a 5-atom Mo cluster on bare α-MoO3(010), lowest form found, unreacted with the surface by PBEsol (remark: the same calculation in r2SCAN+rVV10 missed its lab check; an atom lies within the surface; includes a change of depth between the clusters; a larger cell may hold a lower, longer shape) => energy required to break up into separate 3- and 2-atom clusters on the surface -0.92 eV